{"compound": "amorphous Si4O5N2", "system": "reaction Si-O + NH3 → Si-NH2 + H-O of one molecule with one Si-O bond, at one 1.62 Å bond picked as typical, with the attacked Si bonded to 3 O and 1 N, and the leaving O to 2 Si at an angle of 124° to the bond", "method": "r2SCAN+rVV10", "remark": "this method missed its lab check on reaction energies; a learned potential made the glass; other bonds change too; the attacked bond doesn't fully break", "change in Gibbs free energy on reaction at 1 bar per gaseous species and 25 °C [eV]": 2.02, "change in Gibbs free energy on reaction at 1 bar per gaseous species and 400 °C [eV]": 2.68, "change in Gibbs free energy on reaction at 1 bar per gaseous species and 900 °C [eV]": 3.53}
{"compound": "organosilicate glass (SiCOH) with CH3/Si = 2/3 (Si27C18O45H54 model)", "system": "reaction Si-CH3 + HBr → Si-Br + CH4 of one molecule with one Si-CH3 bond, representative scissile bond of 1.83 Å, attacked Si center bearing 3 O and 1 C, departing C bearing 3 H and 1 Si, angled 109°, 110° and 113° from that bond", "method": "r2SCAN+rVV10", "remark": "this method missed its lab check on reaction energies; the glass is a bond-switching model", "Gibbs energy of reaction Δ_rG (25 °C, by-product as a free gas, all partial pressures 1 bar) [eV]": -0.79, "Gibbs energy of reaction Δ_rG (400 °C, by-product as a free gas, all partial pressures 1 bar) [eV]": -0.71, "Gibbs energy of reaction Δ_rG (900 °C, by-product as a free gas, all partial pressures 1 bar) [eV]": -0.58}